Calculated properties

HSE06 run on Ca8Ga12O25(O2) (Amm2) finished: net moment = 0.00 μB per atom
PBEsol run on Mg3HfPd4Cd2 (C2/m) finished: net moment = 0.00 μB per atom
r2SCAN run on CsHf2Zr3N6 (P-3m1) finished: net moment = 0.00 μB per atom
r2SCAN run on TiSiS (Pnma) finished: net moment = 0.00 μB per atom